Simulation summary

According to DFT-HSE06, the Zn vacancy in wurtzite OZn in P6_3mc, no. 186 (charge +1, spin 3/2, about C3v symmetry, nucleus: O with 4 Zn at 1.95 to 1.98 Å, 3.04 Å from the atom with the most spin, mean of 6 alike) has a ¹⁷O principal hyperfine coupling constant (smallest in magnitude) of 0.76 MHz, a ¹⁷O principal hyperfine coupling constant (middle by magnitude) of 0.81 MHz, a ¹⁷O principal hyperfine coupling constant (largest in magnitude) of -4.92 MHz and a core-polarization contribution to the ¹⁷O isotropic hyperfine coupling constant of 1.57 MHz.
At the DFT-HSE06 level, F on O's site next to a vacancy of Ge in rutile GeO2 in P42/mnm (charge -2, spin 1/2, about Cs symmetry, nucleus: O with 3 Ge at 1.87 to 1.92 Å, 2.65 Å from the atom with the most spin, mean of 2 alike) shows a ¹⁷O principal hyperfine coupling constant (smallest in magnitude) of -0.15 MHz, a ¹⁷O principal hyperfine coupling constant (middle by magnitude) of -0.42 MHz, a ¹⁷O principal hyperfine coupling constant (largest in magnitude) of -11.3 MHz and a core-polarization contribution to the ¹⁷O isotropic hyperfine coupling constant of 2.63 MHz.